Fe2IrRh6 (C2/m) / DFT (PBEsol) / lattice constant a: 13.76 Å / lattice constant b: 2.673 Å / lattice constant c: 7.135 Å / density: 12.91 g/cm³ / mean distance to the nearest neighbour: 2.609 Å / β of the conventional cell: 115.5 °
ramsdellite TiO2, Ti-site Te, 1 out of 16 / hybrid DFT (HSE06) / lattice constant a: 9.468 Å / lattice constant b: 2.991 Å / lattice constant c: 4.946 Å / mean distance from the doped site to its 6 nearest neighbours: 2.136 Å / change in volume per atom: 2.788 %
C54 TiSi2, Si-site Ag, 1 out of 24 / DFT (r2SCAN) / lattice constant a: 4.808 Å / lattice constant b: 8.260 Å / lattice constant c: 8.578 Å / mean distance from the doped site to its 10 nearest neighbours: 2.715 Å / change in volume per atom: 1.714 %
MgZn3S4 (I-42m), S-site Sb, 1 out of 16 / DFT (r2SCAN) / lattice constant a: 5.465 Å / lattice constant c: 11.13 Å / mean distance from the doped site to its 4 nearest neighbours: 2.599 Å / change in volume per atom: 2.479 %
In7N2P2Sb3 (R3m) / DFT (r2SCAN) / lattice constant a: 4.174 Å / lattice constant c: 73.17 Å
Hf5Zr2N2 (C2/m) / DFT (r2SCAN) / lattice constant a: 10.27 Å / lattice constant b: 4.437 Å / lattice constant c: 7.255 Å
Au4In3Sn2Sb (P3m1) / DFT (r2SCAN) / lattice constant a: 4.548 Å / lattice constant c: 13.33 Å
Ca4Ag3Bi (R-3m) / DFT (PBEsol) / lattice constant a: 5.188 Å / lattice constant c: 26.34 Å